[r2SCAN meta-GGA] AgMg2GaS4 (I-42m): ΔH_f = -1.14 eV atom⁻¹
[r2SCAN meta-GGA] BaPdSi3 (No. 107): ΔH_f = -0.50 eV atom⁻¹